First-principles data

tetragonal ZrCuGe2 (zirconium copper germanide) [P4/nmm, no. 129]; r²SCAN; germanium 4p occupation number per atom: 2.9; normalized first moment of the occupied Ge 4p projected density of states about EF: -3.08 eV
CuAl [Pnma]; r²SCAN; copper 3d occupation number per atom: 9.7; normalized first moment of the occupied Cu 3d projected density of states about EF: -4.24 eV; aluminum 3p occupation number per atom: 2.5; normalized first moment of the occupied Al 3p projected density of states about EF: -4.44 eV
tetragonal BaRh2SnP (barium rhodium tin phosphide) [I4mm, no. 107]; r²SCAN; barium 5p occupation number per atom: 6.0; normalized first moment of the occupied Ba 5p projected density of states about EF: -14.34 eV; rhodium 4d occupation number per atom: 8.4; normalized first moment of the occupied Rh 4d projected density of states about EF: -3.21 eV; tin 5s occupation number per atom: 1.6; normalized first moment of the occupied Sn 5s projected density of states about EF: -7.75 eV
Sc2Fe5C4 [Fmmm]; r²SCAN; scandium 3d occupation number per atom: 1.9; normalized first moment of the occupied Sc 3d projected density of states about EF: -2.69 eV; iron 3d occupation number per atom: 6.6; normalized first moment of the occupied Fe 3d projected density of states about EF: -2.95 eV; carbon 2p occupation number per atom: 3.4; normalized first moment of the occupied C 2p projected density of states about EF: -5.34 eV